First-principles data

Task: estimate the r2SCAN on HSE06 geometries result for a Ga-for-Zr substitution neighboring an O-site vacancy in baddeleyite (ZrO2) (charge -2, spin 1/2, on the O site with 3 Zr at a mean 2.09 Å, about C1 symmetry, nucleus: Zr with 7 O at 2.09 to 2.27 Å, 3.36 Å from the atom with the most spin) (remark: hardly checked against measurements for such a metal; much of the isotropic part may be the PAW potential's error; the isotropic part is numerically unsure by about 3 MHz; the orbital term is left out, and may be large; the isotropic part lacks core polarization; in a test radical the isotropic part was over 25% off the all-electron value).
Answer: a_iso(⁹¹Zr) 15.7 MHz

Q: What does PBEsol on HSE06 geometries give for W on Hf's site next to interstitial H in HfZrO4 [Pc] (polar orthorhombic phase, Hf and Zr in alternate (001) planes, charge -1, spin 1, about C1 symmetry, nucleus: Zr with 7 O at 2.04 to 2.26 Å, 3.41 Å from the atom with the most spin) (remark: hardly checked against measurements for such a metal; the isotropic part is numerically unsure by about 3 MHz; the isotropic part lacks core polarization)?
A: The a_iso(⁹¹Zr) is -8.01 MHz.